r2SCAN predicts that Gd₂Ti₂O₇ pyrochlore has a largest local magnetic moment (spin contribution) of 6.744 μB. Measurements on it find an ordered moment of 1.9 μB (pyrochlore, for Gd, 0.25 K, less ordered Gd sublattice (1/4 of sites), 4-k model, neutron diffraction).

WC gives LiTiIrSn intermetallic (F4̄3m) a calculated bandgap energy of 0.97 eV.

r2SCAN gives a (100) slab of Zr₂Rh₂In intermetallic (P4/mbm) (film thickness 7.5 Å) a work function φ of 3.58 eV.

HSE06 predicts that MnPtRhPd6 (Cm) (remark: not the ground state) has a calculated bandgap energy of 0.00 eV.